DFT results

W31Zn (Fm-3m); r2SCAN; bulk modulus: 313 GPa
KSrVO4 (P2_12_12_1), spin polarization neglected; r2SCAN; bulk modulus: 64 GPa
Co4GaGe3 (R3); PBEsol; bulk modulus: 186 GPa
Zn2VO4 (Imma); r²SCAN+U; bulk modulus: 182 GPa
Ba7Mo4O19 (C2/m); r2SCAN; bulk modulus: 84 GPa
W3Si4 (I4/mmm); r2SCAN; bulk modulus: 248 GPa
scheelite-type ZrGeO4; r2SCAN; bulk modulus: 228 GPa [lab value: bulk modulus = 238 GPa]
Na2SnSe3 (Cc); r²SCAN+rVV10; bulk modulus: 20 GPa
LaCr4Al8 (I4/mmm); r2SCAN; bulk modulus: 93 GPa
Fe4BeSi2B (I4/mcm); r2SCAN; bulk modulus: 181 GPa
ScFeGa5 (P4/mmm); r2SCAN; bulk modulus: 92 GPa
CaTi2O5 (Pmmn); r2SCAN; bulk modulus: 73 GPa
BaSr3 (Pm-3m); PBEsol; bulk modulus: 12 GPa
Sc2Zr2Co2In5 (P2/m); r2SCAN; bulk modulus: 86 GPa
CuCdIn4 (I422); r²SCAN+rVV10; bulk modulus: 59 GPa
MgZr3Pd12 (P4/mmm); r2SCAN; bulk modulus: 171 GPa
Ag2Au2In (C2/c); r2SCAN; bulk modulus: 109 GPa
La3YO (Pm-3m); r²SCAN+rVV10; bulk modulus: 55 GPa
Ag2SiF6 (P-3m1); r²SCAN+rVV10; bulk modulus: 71 GPa
K3Zn2F7 (I4/mmm); r²SCAN+rVV10; bulk modulus: 67 GPa
Ti3AlC2 (P63/mmc); r2SCAN; bulk modulus: 168 GPa [lab value: bulk modulus = 165 GPa (sound velocities)]
AlWO4 (C2/m); r²SCAN+U; bulk modulus: 265 GPa
Li3MnCr2O6 (P-1); r²SCAN+U; bulk modulus: 126 GPa
RbLuZnSe3 (Cmcm); r²SCAN+rVV10; bulk modulus: 31 GPa
Sb2N5F11 (C2/c); r²SCAN+rVV10; bulk modulus: 16 GPa
TlSbSeS (P-1); r²SCAN+rVV10; bulk modulus: 25 GPa
TlAuO2 (R-3m); r2SCAN; bulk modulus: 110 GPa
Mg36RuIr17 (P4/mmm); r2SCAN; bulk modulus: 85 GPa
MgCN2 (R-3m); r²SCAN+rVV10; bulk modulus: 109 GPa
In2Te2S (Imm2); r2SCAN; bulk modulus: 20 GPa
TbTi4N6 (Cmcm); r2SCAN; bulk modulus: 239 GPa
Ag3Sn (Pmmn); LDA; bulk modulus: 115 GPa